{"formula": "beta-Ti3Au", "sg": "Pm-3n", "case": "Pt substituting for Ti, 1 in 24", "xc": "vdW-DF", "density of electronic states g(E) within roughly 0.4 eV on either side of the Fermi level [states/eV per atom]": 1.069}
{"formula": "Li2PbGeSe4", "sg": "I-42m", "case": "neutral Se-on-Pb antisite defect (Se_Pb), pure-element reservoirs, 32-atom supercell", "xc": "DFT-HSE06", "remark": "doubtful: it includes the strain energy of another functional's geometry", "defect formation energy [eV]": 2.3}
{"formula": "rocksalt InP", "sg": "Fm-3m", "case": "Te on the P site (Te_P), 1 out of 27", "xc": "DFT-r2SCAN", "substitution energy E_sub [eV]": -0.3}
{"formula": "MnZnGa4O8", "sg": "F-43m", "xc": "WC", "maximum local spin moment [μ_B]": 4.277}
{"formula": "Pd3Ni4", "sg": "R3m", "xc": "DFT-PBEsol", "atomic volume [Å3/atom]": 12}
{"formula": "Cs2K3CuBi2", "sg": "R3m", "xc": "DFT-HSE06", "atomic volume [Å3/atom]": 41}
{"formula": "AgBGeO4", "sg": "I-4", "xc": "optB86b-vdW", "remark": "doubtful", "reciprocal of the direction-averaged inverse hole effective mass [m_0]": 3.204}
{"formula": "Y4BiTe3", "sg": "I4/mmm", "case": "neutral Y vacancy (next to 1 Bi and 5 Te), 40-atom cell", "xc": "DFT-r2SCAN", "mean outward NN displacement Δr around the defect [Å]": -0.045, "largest displacement magnitude among host-lattice atoms [Å]": 0.144}
{"formula": "Cs2K2Zn4SbP3", "sg": "Cm", "xc": "DFT-PBEsol", "formation energy per atom [eV per atom]": -0.4}
{"formula": "Sr2PdIn2Sn4", "sg": "I4/mmm", "case": "(101) surface, 22.7 Å film", "xc": "vdW-DF-C09", "remark": "doubtful: it includes the strain energy of another functional's geometry", "surface formation energy [J m⁻²]": 0.7}
{"formula": "1T''-VTe2", "case": "2D sheet, layer count 2", "xc": "HSE03", "density of electronic states g(E) within roughly 0.2 eV on either side of the Fermi level [states/eV per atom]": 0.275, "spin polarization around the Fermi energy [%]": -18.89, "maximum local spin moment [μ_B]": 2.077}
{"formula": "TaW3S5Se3", "sg": "P3m1", "xc": "optB88-vdW", "density of electronic states g(E) within roughly 0.4 eV on either side of the Fermi level [states/eV per atom]": 0.197}
{"formula": "In5N3P2", "sg": "R3m", "xc": "r2SCAN+D3(BJ)-ATM", "formation energy per atom [eV per atom]": -0.1}
{"formula": "baddeleyite-type TiO2", "case": "Mg on the Ti site (Mg_Ti), 1 out of 8", "xc": "r2SCAN+D3(BJ)", "net spin magnetization integrated over the cell [μ_B]": 1.984, "maximum local spin moment [μ_B]": 0.703}
{"formula": "Ca2Pd2Ga", "sg": "C2/c", "case": "(100) surface plane, 19.1 Å thick layer", "xc": "DFT-r2SCAN", "mean NN distance [Å]": 2.704, "separation of the film's two opposite outermost atomic planes [Å]": 17.54, "minimum interatomic distance [Å]": 2.485}
{"formula": "Mn3InGaAl", "sg": "Pm", "xc": "DFT-r2SCAN", "atomic volume [Å3/atom]": 15}
{"formula": "Li3AgF4", "sg": "Pm-3m", "xc": "DFT-r2SCAN", "density ρ [g/cm³]": 3.750, "mean NN distance [Å]": 2.246, "unit cell dimension a [Å]": 4.492, "mean separation ⟨d⟩ between lithium and its 6 closest neighbors [Å]": 2.246, "mean separation ⟨d⟩ between silver and its 6 closest neighbors [Å]": 2.246}
{"formula": "NbW2S3Te3", "sg": "Cm", "case": "2D sheet, layer count 3", "xc": "rev-vdW-DF2", "remark": "doubtful", "work function [eV]": 5.0}
{"formula": "Y2AlCoIr2", "sg": "C2/m", "xc": "DFT-r2SCAN", "density of electronic states g(E) within roughly 0.4 eV on either side of the Fermi level [states/eV per atom]": 0.790, "Y2AlCo3–Y2AlIr3 mixing energy (R-3m endmembers as reference) [meV atom⁻¹]": -29.08}
{"formula": "Ga3TeSeS", "sg": "Cm", "case": "2D sheet, layer count 2", "xc": "HISS+SOC", "remark": "doubtful", "m_e* [m_0]": 0.39}
{"formula": "NaBiHf2O6", "sg": "R3", "case": "neutral Na-on-Hf antisite defect (Na_Hf) (site 2 of 2), pure-element reservoirs, 40-atom supercell", "xc": "DFT-PBEsol", "remark": "doubtful: two programs disagree under PBEsol", "defect formation energy [eV]": 10.2}
{"formula": "ScInAl6N8", "sg": "P3m1", "case": "neutral O interstitial, 48-atom cell, from the pure elements", "xc": "SCAN", "remark": "doubtful: it includes the strain energy of another functional's geometry", "defect formation energy [eV]": 0.2}
{"formula": "MoNi2", "sg": "Cmcm", "case": "(001) surface, 8.3 Å film", "xc": "DFT-PBEsol", "work function [eV]": 5.1}
{"formula": "MnPtCuAl", "case": "(110) film, about 11 Å thick", "xc": "HISS", "computed band gap [eV]": 0.0}
{"formula": "BaIr2In5", "sg": "Immm", "xc": "DFT-PBEsol", "density of electronic states g(E) within roughly 0.2 eV on either side of the Fermi level [states/eV per atom]": 0.498}
{"formula": "Mg4Sc4Sn4PN11", "sg": "P1", "case": "dopants close together", "xc": "DFT-HSE06", "unit cell dimension a [Å]": 8.156, "unit-cell edge length b [Å]": 8.177, "lattice parameter c [Å]": 10.63, "minimum P–P separation [Å]": 3.499}
{"formula": "Au2Cu2Sn", "sg": "P4/mbm", "case": "Sb on the Sn site (Sb_Sn), 1 out of 6", "xc": "optB88-vdW", "remark": "doubtful: it includes the strain energy of another functional's geometry", "substitution energy E_sub [eV]": 0.3}
{"formula": "IrRh3", "sg": "I4/mmm", "case": "(100) surface plane, 5.7 Å thick layer", "xc": "DFT (LDA)", "work function [eV]": 5.4}
{"formula": "W2Mo3Se10", "sg": "Cm", "case": "2D sheet, 1L", "xc": "rVV10", "reciprocal of the direction-averaged inverse hole effective mass [m_0]": 0.578}
{"formula": "Si2GeO6", "sg": "C222", "xc": "DFT-r2SCAN", "atomic volume [Å3/atom]": 15}
{"formula": "Mg4Pt2PdAu", "sg": "R-3m", "xc": "DFT-r2SCAN", "unit cell dimension a [Å]": 4.490, "lattice parameter c [Å]": 22.00}
{"formula": "Ta2W9Mo", "sg": "P-3m1", "case": "(10-10) surface plane, 11.6 Å thick layer", "xc": "DFT-r2SCAN", "density of electronic states g(E) within roughly 0.2 eV on either side of the Fermi level [states/eV per atom]": 0.524}